Computed values

r2SCAN+rVV10 gives Na(111) [Im-3m]/YPt3(111) [Pm-3m] an interface separation energy of 1.77 J m⁻², a minimum interfacial distance of 2.86 angstrom and a work function difference (Na minus YPt3) of -1.77 eV. r2SCAN+rVV10 gives Ag(100) [Fm-3m]/LaOS(201) [Cmce] (remark: this method failed a lab check: work of separation) an interface separation energy of 0.748 J m⁻². r2SCAN+rVV10 gives Pnma MoO3(100) on Fm-3m RbI(110) an interface separation energy of 0.230 J m⁻², a minimum interfacial distance of 2.92 angstrom and an interfacial dipole shift of 0.922 eV. r2SCAN+rVV10 predicts that RuAl(110) [Pm-3m]/Al(110) [Fm-3m], fit 3 has an interface separation energy of 3.68 J m⁻², a minimum interfacial distance of 2.41 angstrom and a work function difference (RuAl minus Al) of 0.614 eV. r2SCAN+rVV10 gives R-3m CuAlO2(01-12) on F-43m GaAs(100), fit 2 an interface separation energy of 0.765 J m⁻², a minimum interfacial distance of 2.00 angstrom and an interfacial dipole shift of -0.636 eV. r2SCAN+rVV10 gives MnTe(10-10) [P63/mmc]/NaYS2(0001) [R-3m] an interface separation energy of 0.237 J m⁻², a minimum interfacial distance of 3.39 angstrom and an interfacial dipole shift of 0.845 eV. r2SCAN+rVV10 predicts that P63/mmc Ti3Al(10-10) on Fm-3m GeTe(100), fit 2 (remark: this method failed a lab check: work of separation) has an interface separation energy of 2.68 J m⁻². r2SCAN+rVV10 predicts that Pt3Ge(101) [I4/mcm]/LaMg2(111) [Fd-3m] has an interface separation energy of 3.54 J m⁻², a minimum interfacial distance of 2.58 angstrom and a work function difference (Pt3Ge minus LaMg2) of 2.30 eV. r2SCAN+rVV10 gives CuI(110) [F-43m]/ScAlO3(100) [Pnma], fit 2 an interface separation energy of 0.450 J m⁻², a minimum interfacial distance of 1.93 angstrom and an interfacial dipole shift of 0.638 eV. r2SCAN+rVV10 predicts that Hf3Al3C5(0001) [P63/mmc]/CdSe(110) [F-43m] (remark: this method failed a lab check: work of separation) has an interface separation energy of 1.55 J m⁻². r2SCAN+rVV10 gives BiTi8O7(010) [Cmmm]/FeAs2(010) [Pnnm] (remark: this method failed a lab check: work of separation) an interface separation energy of 1.48 J m⁻². r2SCAN+rVV10 gives TiSi2(010) [Fddd]/SrCaGe(001) [Pnma] (remark: this method failed a lab check: work of separation) an interface separation energy of 1.74 J m⁻². r2SCAN+rVV10 predicts that F-43m ScAuSn(110) on P63/mmc MoTe2(0001) has an interface separation energy of 0.577 J m⁻², a minimum interfacial distance of 3.02 angstrom and an interfacial dipole shift of 0.0533 eV. r2SCAN+rVV10 predicts that Zr3Al3C5(0001) [P63/mmc]/TiN(100) [Fm-3m], fit 2 has an interface separation energy of 2.14 J m⁻², a minimum interfacial distance of 2.07 angstrom and a work function difference (Zr3Al3C5 minus TiN) of 1.75 eV. r2SCAN+rVV10 gives Fm-3m PbSe(100) on Fm-3m SnF3(100) an interface separation energy of 0.252 J m⁻², a minimum interfacial distance of 2.65 angstrom and an interfacial dipole shift of -0.146 eV. r2SCAN+rVV10 gives Y4C5(110) [Pbam]/Cu(111) [Fm-3m], fit 3 an interface separation energy of 2.24 J m⁻², a minimum interfacial distance of 1.94 angstrom and a work function difference (Y4C5 minus Cu) of -1.35 eV. r2SCAN+rVV10 gives PdAs2(100) [Pa-3]/CrN(100) [Fm-3m] (remark: this method failed a lab check: work of separation) an interface separation energy of 1.33 J m⁻². r2SCAN+rVV10 predicts that P4/mcc TaTe4(110) on Fm-3m Cu(111), fit 2 has an interface separation energy of 1.12 J m⁻², a minimum interfacial distance of 2.48 angstrom and a work function difference (TaTe4 minus Cu) of -0.931 eV. r2SCAN+rVV10 gives Cu(100) [Fm-3m]/AgCu2PS4(010) [Pmn21] (remark: this method failed a lab check: work of separation) an interface separation energy of 1.25 J m⁻². r2SCAN+rVV10 gives P6/mmm HfB2(10-11) on Pm-3m SrTiO3(110) (remark: this method failed a lab check: work of separation) an interface separation energy of 1.79 J m⁻². r2SCAN+rVV10 predicts that ZnO2H2(010) [P212121]/AgCoO2(0001) [P63/mmc] has an interface separation energy of 1.02 J m⁻², a minimum interfacial distance of 2.11 angstrom and an interfacial dipole shift of 0.779 eV. r2SCAN+rVV10 gives Pm-3m ScPt3(100) on P4/nmm PrOCl(001) (remark: this method failed a lab check: work of separation) an interface separation energy of 0.943 J m⁻². r2SCAN+rVV10 predicts that ZrW2(110) [Fd-3m]/GeTe(110) [Fm-3m] (remark: this method failed a lab check: work of separation) has an interface separation energy of 3.05 J m⁻². r2SCAN+rVV10 predicts that Fm-3m Al(100) on Pa-3 MgTe2(100) (remark: this method failed a lab check: work of separation) has an interface separation energy of 0.721 J m⁻².